{"compound": "aqueous-phase silicon–oxygen bond scission by HF in silicon oxynitride modeled as the Si(NHSiH3)(OSiH3)(OH)-OSiH3 cluster", "system": "3 additional explicit water molecules, 1 M etchant, associative mechanism", "method": "PBE0-D3(BJ)/SMD//B3LYP-D4", "remark": "this method missed its lab check", "Gibbs free energy of the reactant complex relative to the separated reactants at 25 °C [kJ/mol]": 22.3, "Gibbs free energy change at 25 °C from the separated reactants to transition state 1 (Si-F bond-forming step) [kJ/mol]": 57.3, "Gibbs free energy of the first intermediate (adduct) relative to the separated reactants at 25 °C [kJ/mol]": 49.3, "ΔG of the second intermediate vs. separated reactants (adduct, 25 °C) [kJ/mol]": 45.8, "G_rel of the 3rd intermediate (adduct, T = 25 °C, zero at isolated reactants) [kJ/mol]": 45.6, "relative Gibbs energy of the post-reaction complex (25 °C, separated reactants as zero) [kJ/mol]": 16.3}
{"compound": "Si–O bond cleavage in Si(OH)3-OH by H3PO4 with H3O⁺ in aqueous solution", "system": "associative route in 1 M pre-associated etchant with 3 extra explicit solvent waters", "method": "r²SCAN-D4/SMD//B3LYP-D4", "remark": "this method missed its lab check", "Gibbs free energy of the reactant complex relative to the separated reactants at 25 °C [kJ/mol]": 7.7, "relative Gibbs energy of the intermediate adduct (25 °C, separated reactants taken as zero) [kJ/mol]": 37.8, "ΔG‡(TS2) with respect to the separated reactants for Si–O bond scission at 25 °C [kJ/mol]": 44.2, "relative Gibbs energy of the post-reaction complex (25 °C, separated reactants as zero) [kJ/mol]": 7.7}
{"compound": "the aqueous oxidation of the Ge-Ge bond of GeH(SiH3)2-GeH3 (a cluster model of SiGe) by H2O2", "system": "3 further explicit waters, etchant at 1 mol/L, one-step oxidation", "method": "PBE0-D3(BJ)/SMD//B3LYP-D4", "remark": "this method missed its lab check", "Gibbs free energy of the reactant complex relative to the separated reactants at 25 °C [kJ/mol]": 28.5, "Gibbs energy of the transition state relative to the separated reactants (2 Ge-O bonds form, Ge-Ge breaks, O-O breaks and 4 H transfers, 25 °C) [kJ/mol]": 159.3, "relative Gibbs energy of the post-reaction complex (25 °C, separated reactants as zero) [kJ/mol]": -302.4}
{"compound": "oxidation of the Si–H bond in the silicon cluster model Si(SiH3)F2–H by aqueous H2O2", "system": "explicit solvation by 3 extra waters, 1 molar etchant, oxidation in more than one elementary step", "method": "PBE0-D3(BJ)/SMD//B3LYP-D4", "remark": "this method missed its lab check", "Gibbs free energy of the reactant complex relative to the separated reactants at 25 °C [kJ/mol]": 26.5, "ΔG‡(TS1) vs. separated reactants (Si–O formation + H transfer, 25 °C) [kJ/mol]": 30.0, "relative Gibbs energy of the intermediate adduct (25 °C, separated reactants taken as zero) [kJ/mol]": 27.9, "relative Gibbs energy of TS2 at 25 °C (forming H-O, breaking Si-H and O-O, transferring H, separated reactants = 0) [kJ/mol]": 73.9, "relative Gibbs energy of the post-reaction complex (25 °C, separated reactants as zero) [kJ/mol]": -438.3}
{"compound": "the aqueous cleavage of the Si-N bond of SiH-NH at a corner of the cage Si4(NH)6, whose other corners bear H (a cluster model of silicon nitride) by water", "system": "3 further explicit waters, in pure water, associative path", "method": "ωB97M-V/SMD//B3LYP-D4", "remark": "this method missed its lab check", "Gibbs free energy of the reactant complex relative to the separated reactants at 25 °C [kJ/mol]": 10.7, "ΔG‡(TS1) vs. separated reactants (Si–O formation + H transfer, 25 °C) [kJ/mol]": 79.4, "relative Gibbs energy of the intermediate adduct (25 °C, separated reactants taken as zero) [kJ/mol]": 34.9, "ΔG‡(TS2) with respect to the separated reactants for Si–N bond scission at 25 °C [kJ/mol]": 35.0, "relative Gibbs energy of the post-reaction complex (25 °C, separated reactants as zero) [kJ/mol]": -93.6}
{"compound": "Si-Si bond cleavage by aqueous HF in the SiH(GeH3)2-SiH3 cluster model of SiGe", "system": "3 more waters included explicitly, 1 mol dm⁻³ etchant, proceeds directly with no adduct", "method": "ωB97M-V/C-PCM//B3LYP-D4", "remark": "this method missed its lab check", "Gibbs free energy of the reactant complex relative to the separated reactants at 25 °C [kJ/mol]": 43.5, "Gibbs energy at 25 °C of the activated complex (forming Si···F, breaking Si···Si, transfer of 3 H) minus that of the isolated reactants [kJ/mol]": 131.9, "relative Gibbs energy of the post-reaction complex (25 °C, separated reactants as zero) [kJ/mol]": -35.2}
{"compound": "the aqueous cleavage of the B-O bond of B(OH)2-OSi(OH)3 (a cluster model of borosilicate glass) by NH2O⁻", "system": "3 further explicit waters, etchant at 1 mol/L, associative path", "method": "LC-ωPBE-D3(BJ)/SMD//B3LYP-D4", "remark": "this method missed its lab check", "Gibbs free energy of the reactant complex relative to the separated reactants at 25 °C [kJ/mol]": -37.9, "Gibbs free energy change at 25 °C from the separated reactants to transition state 1 (B-O bond-forming step) [kJ/mol]": -3.7, "relative Gibbs energy of the intermediate adduct (25 °C, separated reactants taken as zero) [kJ/mol]": -44.3, "ΔG‡(TS2) with respect to the separated reactants for B–O bond scission at 25 °C [kJ/mol]": 6.6, "relative Gibbs energy of the post-reaction complex (25 °C, separated reactants as zero) [kJ/mol]": -2.7}
{"compound": "the aqueous cleavage of the Hf-N bond of Hf(OH)3-NH2 (a cluster model of the oxidised surface of a nitride of Hf) by HF", "system": "3 further explicit waters, etchant at 1 mol/L, a path on which the metal first binds the new group", "method": "LC-ωPBE-D3(BJ)/SMD//B3LYP-D4", "remark": "this method missed its lab check; includes the metal's uptake of water; the metal may hold too few waters", "Gibbs free energy of the reactant complex relative to the separated reactants at 25 °C [kJ/mol]": -138.0, "Gibbs free energy change at 25 °C from the separated reactants to transition state 1 (Hf-F bond-forming step) [kJ/mol]": -94.7, "relative free energy of the pre-cleavage intermediate carrying a new non-aqua ligand on the metal (25 °C, sum of isolated reactants set to zero) [kJ/mol]": -175.6, "ΔG‡(TS2) with respect to the separated reactants for Hf–N bond scission at 25 °C [kJ/mol]": -114.8, "relative Gibbs energy of the post-reaction complex (25 °C, separated reactants as zero) [kJ/mol]": -167.2}
{"compound": "breaking of the Si–C bond in Si(OH)3-CH2SiH3 (model cluster for SiC or SiCO) by aqueous HF", "system": "no further explicit waters, etchant at 1 mol/L, associative path", "method": "ωB97M-V/C-PCM//B3LYP-D4", "remark": "this method missed its lab check", "Gibbs free energy of the reactant complex relative to the separated reactants at 25 °C [kJ/mol]": 3.9, "ΔG‡(TS1) vs. separated reactants (Si–F formation + H transfer, 25 °C) [kJ/mol]": 102.4, "relative Gibbs energy of the intermediate adduct (25 °C, separated reactants taken as zero) [kJ/mol]": 58.2, "Gibbs free energy change ΔG on going from the separated reactants to the second TS (Si–C scission and hydrogen transfer) at 25 °C [kJ/mol]": 159.4, "relative Gibbs energy of the post-reaction complex (25 °C, separated reactants as zero) [kJ/mol]": -98.5}
{"compound": "aqueous cleavage of the B-O bond of B(OH)2-OSi(OH)3 (a cluster model of borosilicate glass) by water (helped by F⁻)", "system": "3 additional explicit water molecules, 1 M etchant, associative mechanism", "method": "r²SCAN-D4/SMD//B3LYP-D4", "remark": "this method missed its lab check", "Gibbs free energy of the reactant complex relative to the separated reactants at 25 °C [kJ/mol]": -5.2, "Gibbs free energy change at 25 °C from the separated reactants to transition state 1 (B-O bond-forming step) [kJ/mol]": 18.4, "Gibbs free energy of the first intermediate (adduct) relative to the separated reactants at 25 °C [kJ/mol]": 12.9, "relative free energy of the second transition structure (H transfer) at 25 °C, with the sum of the isolated reactants set to zero [kJ/mol]": 14.0, "ΔG of the second intermediate vs. separated reactants (adduct, 25 °C) [kJ/mol]": 12.6, "Gibbs free energy of TS3 (B-O bond cleavage and H transfer) relative to the separated reactants at 25 °C [kJ/mol]": 30.7}
{"compound": "aqueous oxidation of the Si-Si bond of Si(AsH2)(SiH3)(OH)-SiH3 (a cluster model of silicon with arsenic) by peracetic acid", "system": "explicit solvation by 3 extra waters, 1 molar etchant, oxidation in more than one elementary step", "method": "PBE0-D3(BJ)/SMD//B3LYP-D4", "remark": "this method missed its lab check", "Gibbs free energy of the reactant complex relative to the separated reactants at 25 °C [kJ/mol]": 12.0, "ΔG‡(TS1) vs. separated reactants (Si–O formation + H transfer, 25 °C) [kJ/mol]": 73.8, "relative Gibbs energy of the intermediate adduct (25 °C, separated reactants taken as zero) [kJ/mol]": 67.6, "G(TS2) − G(separated reactants) at 25 °C (TS2: Si–O formation, Si–Si and O–O cleavage) [kJ/mol]": 76.5, "relative Gibbs energy of the post-reaction complex (25 °C, separated reactants as zero) [kJ/mol]": -483.7}
{"compound": "the aqueous cleavage of the B-N bond of B(OH)2-NHB(NH2)2 (a cluster model of boron nitride) by OH⁻", "system": "3 further explicit waters, etchant at 1 mol/L, associative path", "method": "r²SCAN-D4/SMD//B3LYP-D4", "remark": "this method missed its lab check", "Gibbs free energy of the reactant complex relative to the separated reactants at 25 °C [kJ/mol]": -1.1, "ΔG‡(TS1) vs. separated reactants (B–O formation + H transfer, 25 °C) [kJ/mol]": 55.7, "Gibbs free energy of the first intermediate (adduct) relative to the separated reactants at 25 °C [kJ/mol]": 23.5, "relative free energy of the second transition structure (H transfer) at 25 °C, with the sum of the isolated reactants set to zero [kJ/mol]": 31.4, "ΔG of the second intermediate vs. separated reactants (adduct, 25 °C) [kJ/mol]": 20.9, "free energy of the third transition state (B-N bond breaking) with respect to the isolated reactants at 25 °C [kJ/mol]": 28.9}
{"compound": "Si-O bond breaking by H2O in the water-solvated Si(OH)3-OSi(OH)3 cluster model of SiO2", "system": "+2 explicit H2O, pure H2O, associative", "method": "PBE0-D3(BJ)/SMD//B3LYP-D4", "remark": "this method missed its lab check", "Gibbs free energy of the reactant complex relative to the separated reactants at 25 °C [kJ/mol]": -5.8, "Gibbs free energy of the first intermediate (adduct) relative to the separated reactants at 25 °C [kJ/mol]": 55.9, "ΔG of the second intermediate vs. separated reactants (adduct, 25 °C) [kJ/mol]": 82.5, "Gibbs free energy of TS3 (Si-O bond cleavage and H transfer) relative to the separated reactants at 25 °C [kJ/mol]": 84.6, "relative Gibbs energy of the post-reaction complex (25 °C, separated reactants as zero) [kJ/mol]": 12.3}
{"compound": "the aqueous oxidation of the Si-Ge bond of Si(SiH3)2(OH)-GeH3 (a cluster model of SiGe) by HO2⁻", "system": "3 further explicit waters, etchant at 1 mol/L, multistep oxidation", "method": "LC-ωPBE-D3(BJ)/SMD//B3LYP-D4", "remark": "this method missed its lab check", "Gibbs free energy of the reactant complex relative to the separated reactants at 25 °C [kJ/mol]": 24.7, "relative Gibbs energy of the intermediate adduct (25 °C, separated reactants taken as zero) [kJ/mol]": 12.0, "Gibbs energy at 25 °C of the 2nd TS (forming bond Ge–O, breaking bonds Si–Ge and O–O, one hydrogen transfer) minus that of the separated reactants [kJ/mol]": 44.6, "relative Gibbs energy of the post-reaction complex (25 °C, separated reactants as zero) [kJ/mol]": -437.5}
{"compound": "the aqueous cleavage of the Ga-N bond of [Ga(OH)3-NH2]⁻ (a cluster model of GaN in an alkali) by H3PO4", "system": "3 further explicit waters, etchant at 1 mol/L, a path on which the metal first binds the new group", "method": "LC-ωPBE-D3(BJ)/SMD//B3LYP-D4", "remark": "this method missed its lab check; includes the metal's uptake of water; the metal may hold too few waters", "Gibbs free energy of the reactant complex relative to the separated reactants at 25 °C [kJ/mol]": -88.5, "Gibbs free energy change at 25 °C from the separated reactants to transition state 1 (Ga-O bond-forming step) [kJ/mol]": -75.9, "relative free energy of the pre-cleavage intermediate carrying a new non-aqua ligand on the metal (25 °C, sum of isolated reactants set to zero) [kJ/mol]": -104.4, "ΔG‡(TS2) with respect to the separated reactants for Ga–N bond scission at 25 °C [kJ/mol]": -65.4, "relative Gibbs energy of the post-reaction complex (25 °C, separated reactants as zero) [kJ/mol]": -101.1}
{"compound": "aqueous cleavage of the B-O bond of B(OH)2-OPO(OH)2 (a cluster model of borophosphosilicate glass) by water", "system": "+3 explicit H2O, pure H2O, associative", "method": "r²SCAN-D4/SMD//B3LYP-D4", "remark": "this method missed its lab check", "Gibbs free energy of the reactant complex relative to the separated reactants at 25 °C [kJ/mol]": -22.3, "Gibbs free energy change at 25 °C from the separated reactants to transition state 1 (B-O bond-forming step) [kJ/mol]": 5.6, "Gibbs free energy of the first intermediate (adduct) relative to the separated reactants at 25 °C [kJ/mol]": -6.7, "ΔG of the second intermediate vs. separated reactants (adduct, 25 °C) [kJ/mol]": -11.3, "free energy of the third transition state (B-O bond breaking) with respect to the isolated reactants at 25 °C [kJ/mol]": -2.0, "relative Gibbs energy of the post-reaction complex (25 °C, separated reactants as zero) [kJ/mol]": -37.1}
{"compound": "Si-N cleavage reaction in silicon nitride wet etching by aqueous NH2O⁻ (model cluster Si(NHSiH3)2(OH)-NHSiH3)", "system": "3 additional explicit water molecules, 1 M etchant, associative mechanism", "method": "ωB97M-V/SMD//B3LYP-D4", "remark": "this method missed its lab check", "Gibbs free energy of the reactant complex relative to the separated reactants at 25 °C [kJ/mol]": -15.6, "Gibbs free energy change at 25 °C from the separated reactants to transition state 1 (Si-O bond-forming step) [kJ/mol]": 27.2, "Gibbs free energy of the first intermediate (adduct) relative to the separated reactants at 25 °C [kJ/mol]": 11.0, "relative free energy of the second transition structure (H transfer) at 25 °C, with the sum of the isolated reactants set to zero [kJ/mol]": 30.8, "ΔG of the second intermediate vs. separated reactants (adduct, 25 °C) [kJ/mol]": 29.2, "free energy of the third transition state (Si-N bond breaking) with respect to the isolated reactants at 25 °C [kJ/mol]": 33.3}
{"compound": "rupture of the silicon-silicon bond of SiH2-SiH2 by the aqueous HF2⁻ anion in the SiH2(SiH2)4 ring used to model amorphous silicon", "system": "3 additional explicit water molecules, 1 M etchant, associative mechanism", "method": "LC-ωPBE-D3(BJ)/SMD//B3LYP-D4", "remark": "this method missed its lab check", "Gibbs free energy of the reactant complex relative to the separated reactants at 25 °C [kJ/mol]": 30.2, "relative Gibbs free energy of TS1 (Si-F bond forming and 2 H transfers, 25 °C, separated reactants set to zero) [kJ/mol]": 70.8, "Gibbs free energy of the first intermediate (adduct) relative to the separated reactants at 25 °C [kJ/mol]": 61.0, "ΔG(IM2) relative to isolated reactants (bond cleaved, new group on central atom, T = 25 °C) [kJ/mol]": 105.0, "relative Gibbs energy of the post-reaction complex (25 °C, separated reactants as zero) [kJ/mol]": -52.5}
{"compound": "the aqueous cleavage of the Si-C bond of Si(CH3)2(OH)-CH3 (a cluster model of a low-k organosilicate) by HF", "system": "3 further explicit waters, etchant at 1 mol/L, dissociative path", "method": "ωB97M-V/C-PCM//B3LYP-D4", "remark": "this method missed its lab check", "Gibbs free energy of the reactant complex relative to the separated reactants at 25 °C [kJ/mol]": 21.6, "Gibbs energy of the first transition state relative to the separated reactants (Si-C breaks and H transfer, 25 °C) [kJ/mol]": 167.3, "free-energy change at 25 °C from the separated reactants to the intermediate with the bond broken and the site left vacant [kJ/mol]": 122.9, "Gibbs energy of the Si–F bond-forming transition state (TS2) at 25 °C measured from the reactants at infinite separation [kJ/mol]": 152.3, "relative Gibbs energy of the post-reaction complex (25 °C, separated reactants as zero) [kJ/mol]": -102.4}
{"compound": "Si-O cleavage by aqueous HF/CH3COOH in a Si(OSiH3)F2-OSiH3 cluster representing SiO2", "system": "associative route in 1 M pre-associated etchant with 3 extra explicit solvent waters", "method": "LC-ωPBE-D3(BJ)/SMD//B3LYP-D4", "remark": "this method missed its lab check", "Gibbs free energy of the reactant complex relative to the separated reactants at 25 °C [kJ/mol]": 25.6, "Gibbs free energy change at 25 °C from the separated reactants to transition state 1 (Si-F bond-forming step) [kJ/mol]": 41.0, "relative Gibbs energy of the intermediate adduct (25 °C, separated reactants taken as zero) [kJ/mol]": 15.6, "relative Gibbs energy of the post-reaction complex (25 °C, separated reactants as zero) [kJ/mol]": 38.7}
{"compound": "Ga-As bond breaking by H3PO4(aq) in GaAs modeled as a Ga(OH)2(H2O)-AsH2 cluster", "system": "2 additional explicit H₂O, etchant at 1 mol L⁻¹, path starting with binding of the new group at the metal center", "method": "ωB97M-V/C-PCM//B3LYP-D4", "remark": "this method missed its lab check; includes the metal's uptake of water; the metal may hold too few waters", "Gibbs free energy of the reactant complex relative to the separated reactants at 25 °C [kJ/mol]": -20.5, "Gibbs free energy change at 25 °C from the separated reactants to transition state 1 (Ga-O bond-forming step) [kJ/mol]": 9.3, "Gibbs free energy of the first intermediate (bond intact, new non-water ligand on the metal) relative to the separated reactants at 25 °C [kJ/mol]": -38.1, "free energy of the second transition state (2 hydrogen transfers) with respect to the isolated reactants at 25 °C [kJ/mol]": 51.7, "relative Gibbs energy ΔG of INT2 (bond uncleaved, incoming non-water group bound to the metal, 25 °C, separated reactants as zero) [kJ/mol]": 5.1, "relative Gibbs energy of the post-reaction complex (25 °C, separated reactants as zero) [kJ/mol]": -7.0}
{"compound": "Si-O bond breaking by HF(aq) in SiO2 modeled as a Si(OH)3-OSi(OSiH3)3 cluster", "system": "3 additional explicit water molecules, 1 M etchant, associative mechanism", "method": "LC-ωPBE-D3(BJ)/SMD//B3LYP-D4", "remark": "this method missed its lab check", "Gibbs free energy of the reactant complex relative to the separated reactants at 25 °C [kJ/mol]": 22.3, "relative Gibbs free energy of TS1 (Si-F bond forming and 3 H transfers, 25 °C, separated reactants set to zero) [kJ/mol]": 63.4, "Gibbs free energy of the first intermediate (adduct) relative to the separated reactants at 25 °C [kJ/mol]": 14.3, "ΔG of the second intermediate vs. separated reactants (adduct, 25 °C) [kJ/mol]": 31.2, "Gibbs free energy of TS3 (Si-O bond cleavage and H transfer) relative to the separated reactants at 25 °C [kJ/mol]": 44.1, "relative Gibbs energy of the post-reaction complex (25 °C, separated reactants as zero) [kJ/mol]": 20.4}
{"compound": "the aqueous cleavage of the Si-O bond of Si(CH3)(OH)2-OSiH3 (a cluster model of a low-k organosilicate) by water (helped by F⁻)", "system": "3 further explicit waters, etchant at 1 mol/L, associative path", "method": "ωB97M-V/C-PCM//B3LYP-D4", "remark": "this method missed its lab check", "Gibbs free energy of the reactant complex relative to the separated reactants at 25 °C [kJ/mol]": 7.9, "Gibbs free energy change at 25 °C from the separated reactants to transition state 1 (Si-O bond-forming step) [kJ/mol]": 70.5, "relative Gibbs energy of the intermediate adduct (25 °C, separated reactants taken as zero) [kJ/mol]": 63.8, "ΔG‡ of the second TS (Si–O scission with H transfer, 25 °C) measured from the separated reactants [kJ/mol]": 93.0, "relative Gibbs energy of the post-reaction complex (25 °C, separated reactants as zero) [kJ/mol]": 17.0}
{"compound": "cleavage of the Si–O bond by aqueous F⁻ in the Si(OSiH3)2Cl-OSiH3 cluster model of SiO2", "system": "3 additional explicit water molecules, 1 M etchant, associative mechanism", "method": "LC-ωPBE-D3(BJ)/SMD//B3LYP-D4", "remark": "this method missed its lab check", "Gibbs free energy of the reactant complex relative to the separated reactants at 25 °C [kJ/mol]": 35.3, "Gibbs free energy change at 25 °C from the separated reactants to transition state 1 (Si-F bond-forming step) [kJ/mol]": 46.7, "relative Gibbs energy of the intermediate adduct (25 °C, separated reactants taken as zero) [kJ/mol]": 12.4, "ΔG‡(TS2) with respect to the separated reactants for Si–O bond scission at 25 °C [kJ/mol]": 98.3, "relative Gibbs energy of the post-reaction complex (25 °C, separated reactants as zero) [kJ/mol]": 25.0}
{"compound": "breaking of the Si–H bond in SiH3-H by aqueous OH⁻", "system": "3 additional explicit water molecules, 1 M etchant, associative mechanism", "method": "r²SCAN-D4/SMD//B3LYP-D4", "remark": "this method missed its lab check", "Gibbs free energy of the reactant complex relative to the separated reactants at 25 °C [kJ/mol]": 27.1, "Gibbs free energy change at 25 °C from the separated reactants to transition state 1 (Si-O bond-forming step) [kJ/mol]": 49.1, "Gibbs free energy of the first intermediate (adduct) relative to the separated reactants at 25 °C [kJ/mol]": 36.2, "ΔG‡(TS2) with respect to the separated reactants for Si–H bond scission at 25 °C [kJ/mol]": 60.7, "ΔG(IM2) relative to isolated reactants (bond cleaved, new group on central atom, T = 25 °C) [kJ/mol]": 36.1, "G(TS3, H transfer) − G(isolated reactants) at 25 °C [kJ/mol]": 34.8}
{"compound": "oxidation of the Si–Ge bond in the SiGe cluster model SiH3-GeH3 by HO2⁻ in water", "system": "explicit solvation by 3 extra waters, 1 molar etchant, oxidation in more than one elementary step", "method": "r²SCAN-D4/SMD//B3LYP-D4", "remark": "this method missed its lab check", "Gibbs free energy of the reactant complex relative to the separated reactants at 25 °C [kJ/mol]": 18.8, "Gibbs free energy change at 25 °C from the separated reactants to transition state 1 (Si-O bond-forming step) [kJ/mol]": 33.9, "relative Gibbs energy of the intermediate adduct (25 °C, separated reactants taken as zero) [kJ/mol]": 12.3, "Gibbs free energy of TS2 (Ge–O bond formation, Si–Ge and O–O bond cleavage) relative to the separated reactants at 25 °C [kJ/mol]": 18.1, "relative Gibbs energy of the post-reaction complex (25 °C, separated reactants as zero) [kJ/mol]": -417.2}
{"compound": "Ga–P bond oxidation in GaCl2(H2O)-PH2 (GaP cluster model) by aqueous H2O2", "system": "explicit solvation by 3 extra waters, 1 molar etchant, oxidation in more than one elementary step", "method": "r²SCAN-D4/SMD//B3LYP-D4", "remark": "this method missed its lab check; includes the metal's uptake of water; the metal may hold too few waters", "Gibbs free energy of the reactant complex relative to the separated reactants at 25 °C [kJ/mol]": 0.3, "Gibbs energy of the first transition state relative to the separated reactants (P-O forms, O-O breaks and H transfer, 25 °C) [kJ/mol]": 45.2, "Gibbs energy of the first intermediate relative to the separated reactants (with the bond whole and no new group other than water on the metal after the oxidant has split, 25 °C) [kJ/mol]": -341.2, "Gibbs energy of the second intermediate relative to the separated reactants (with the bond whole and no new group other than water on the metal after the oxidant has split, 25 °C) [kJ/mol]": -327.5, "free-energy change at 25 °C on going from the isolated reactants to the third transition state (formation of the Ga-O bond) [kJ/mol]": -311.1, "Gibbs energy of the third intermediate relative to the separated reactants (with the bond whole and a new group other than water on the metal after the oxidant has split, 25 °C) [kJ/mol]": -317.8}
{"compound": "aqueous cleavage of the Si-H bond of Si(OSiH3)2(SiH3)-H (a cluster model of silicon's native oxide) by F⁻", "system": "3 additional explicit water molecules, 1 M etchant, associative mechanism", "method": "ωB97M-V/SMD//B3LYP-D4", "remark": "this method missed its lab check", "Gibbs free energy of the reactant complex relative to the separated reactants at 25 °C [kJ/mol]": 22.6, "relative Gibbs energy of the intermediate adduct (25 °C, separated reactants taken as zero) [kJ/mol]": 19.8, "Gibbs free energy ΔG at 25 °C of the second transition state, in which the Si–H bond breaks and hydrogen is transferred, referenced to infinitely separated reactants [kJ/mol]": 71.4, "relative Gibbs energy of the post-reaction complex (25 °C, separated reactants as zero) [kJ/mol]": -65.8}
{"compound": "aqueous oxidation of the Si-H bond of Si(OSiH3)(SiH3)2-H (a cluster model of silicon's native oxide) by HO2⁻", "system": "explicit solvation by 3 extra waters, 1 molar etchant, oxidation in more than one elementary step", "method": "ωB97M-V/C-PCM//B3LYP-D4", "remark": "this method missed its lab check", "Gibbs free energy of the reactant complex relative to the separated reactants at 25 °C [kJ/mol]": 29.2, "relative Gibbs energy of the intermediate adduct (25 °C, separated reactants taken as zero) [kJ/mol]": -11.2, "relative Gibbs energy of the post-reaction complex (25 °C, separated reactants as zero) [kJ/mol]": -448.6}
{"compound": "the aqueous oxidation of the Si-H bond of Si(OSiH3)3-H (a cluster model of silicon's native oxide) by H2O2 with NH3", "system": "3 further explicit waters, etchant at 1 mol/L, its parts already together, multistep oxidation", "method": "PBE0-D3(BJ)/SMD//B3LYP-D4", "remark": "this method missed its lab check", "Gibbs free energy of the reactant complex relative to the separated reactants at 25 °C [kJ/mol]": 37.8, "Gibbs free energy change at 25 °C from the separated reactants to transition state 1 (Si-O bond-forming step) [kJ/mol]": 64.8, "relative Gibbs energy of the intermediate adduct (25 °C, separated reactants taken as zero) [kJ/mol]": 37.4, "Gibbs free energy of TS2 (H–O bond formation, Si–H and O–O bond cleavage) relative to the separated reactants at 25 °C [kJ/mol]": 75.3, "relative Gibbs energy of the post-reaction complex (25 °C, separated reactants as zero) [kJ/mol]": -434.8}
{"compound": "the aqueous cleavage of the Si-Ge bond of SiH(GeH3)(SiH3)-GeH3 (a cluster model of SiGe) by water", "system": "3 further explicit waters, in pure water, associative path", "method": "PBE0-D3(BJ)/SMD//B3LYP-D4", "remark": "this method missed its lab check", "Gibbs free energy of the reactant complex relative to the separated reactants at 25 °C [kJ/mol]": 19.9, "Gibbs free energy of the first intermediate (adduct) relative to the separated reactants at 25 °C [kJ/mol]": 111.6, "ΔG(IM2) relative to isolated reactants (bond cleaved, new group on central atom, T = 25 °C) [kJ/mol]": 109.2, "relative free energy of TS3 (2 H transfers, 25 °C, isolated reactants = 0) [kJ/mol]": 106.4, "relative Gibbs energy of the post-reaction complex (25 °C, separated reactants as zero) [kJ/mol]": -3.4}
{"compound": "Si-N cleavage reaction in silicon nitride wet etching by aqueous HF2⁻ (model cluster Si(NH2)2(OH)-NHSiH3)", "system": "3 additional explicit water molecules, 1 M etchant, associative mechanism", "method": "ωB97M-V/C-PCM//B3LYP-D4", "remark": "this method missed its lab check", "Gibbs free energy of the reactant complex relative to the separated reactants at 25 °C [kJ/mol]": 23.3, "Gibbs free energy change at 25 °C from the separated reactants to transition state 1 (Si-F bond-forming step) [kJ/mol]": 52.6, "Gibbs free energy of the first intermediate (adduct) relative to the separated reactants at 25 °C [kJ/mol]": -19.8, "ΔG of the second intermediate vs. separated reactants (adduct, 25 °C) [kJ/mol]": 56.9, "G_rel of the 3rd intermediate (adduct, T = 25 °C, zero at isolated reactants) [kJ/mol]": 19.1, "relative Gibbs energy of the post-reaction complex (25 °C, separated reactants as zero) [kJ/mol]": -35.0}